DFT results

| Formula | Case | Functional | Remark | Result |
|---|---|---|---|---|
| bare α-Al2O3(0001) | surface Al atom (bonded to 3 O, and to C and Co of the adsorbate; 0.5 Å above the adsorbate-free surface's top heavy atom) beside intact adsorbed dicobalt hexacarbonyl tert-butylacetylene, coverage 0.73 per nm² | HSE06 ΔSCF on r2SCAN+rVV10 geometries | its lab check passed, but had no case like this; its calibration, in a metal, may not carry over; a bond of the surface opens | core-level Al 2p3/2 binding energy (from the vacuum level of the adsorbate-free surface, calibrated to one measured line) 79.17 eV |
| clean Al(111) surface | surface Al atom (bonded to 9 Al, and to Ge of the adsorbate; 0.2 Å above the adsorbate-free surface's top heavy atom) beside the adsorbed product of the step GeH4 → GeH3* + H*, coverage 0.91 per nm² | r2SCAN ΔSCF on r2SCAN+rVV10 geometries | its lab check passed, but had no case like this; the product may have lower forms | core-level Al 2p3/2 binding energy (from the Fermi level, calibrated to one measured line) 72.73 eV; core-level Al 2p3/2 binding-energy shift (relative to the substrate's own line) 0.08 eV; initial-state part of the Al 2p3/2 shift (relative to the substrate's own line) 0.06 eV; final-state (screening) part of the Al 2p3/2 shift (relative to the substrate's own line) 0.02 eV |